First-principles data

Crystal & System & Theory & Remark & Lower estimate of log10 of the relative uptake rate, Cu(111) vs. SiO2, at T = 150 °C & Lower estimate of log10 of the relative uptake rate, Cu(111) vs. SiO2, at T = 250 °C & Lower estimate of log10 of the relative uptake rate, Cu(111) vs. SiO2, at T = 350 °C & log10(uptake rate on Cu(111) / uptake rate on SiO2) at 150 °C, upper limit & log10(uptake rate on Cu(111) / uptake rate on SiO2) at 250 °C, upper limit & log10(uptake rate on Cu(111) / uptake rate on SiO2) at 350 °C, upper limit \\
\hline
bare Cu(111) vs. a-SiO2 (4.1 OH/nm²) & initial uptake of methoxo(methyl)bis(methylcyclopentadienyl)hafnium after the inhibitor aniline (100 Pa; a full layer wherever it stays), precursor partial pressure 10 Pa & transition-state theory on optB88-vdW//r²SCAN+rVV10 (no better than guessing on published processes) & r2SCAN+rVV10 missed its lab check on sticking probabilities; first steps on ideal surfaces, not a film's selectivity; one patch of a glass that a learned potential made; the limits are for a further step that takes 1 s or no time; the reference surface relaxed to a lower form; the slab has a lower form; this approach missed its lab check on selectivity; uptake on Cu(111) may be too low & -10.3 & -9.7 & -9.2 & -2.1 & -3.1 & -3.6 \\